First-principles data

An In atom (bonded to 6 O; 3.30 Å from the defect) at an O vacancy holding two H (charge 0; as two H on metals; the missing O was bonded to 1 In, 1 Ga and 1 Zn; nearest metals Ga at 1.8 Å, Zn at 1.9 Å, In at 2.2 Å, Ga at 3.2 Å and Ga at 3.5 Å) in amorphous In-Ga-Zn oxide (In:Ga:Zn = 3:2:1) was studied in LAK on r²SCAN geometries (remark: such values missed their lab check, which had only other elements; a learned potential made the glass; the sign means little, as η is near 1), where its QCC C_Q for In-115 equals -227 MHz.
An In atom (bonded to 6 O; 3.82 Å from the defect) at an O vacancy holding two H (charge 0; as two H on metals; the missing O was bonded to 1 In and 2 Ga; nearest metals Ga at 1.9 Å, Ga at 2.0 Å, In at 2.5 Å, In at 3.1 Å and In at 3.3 Å) in amorphous In-Ga mixed oxide with a molar In-to-Ga ratio of 2:1 was studied in HSE06 on r²SCAN geometries (remark: such values missed their lab check, which had only other elements; a learned potential made the glass), where its QCC C_Q for In-115 equals -191 MHz.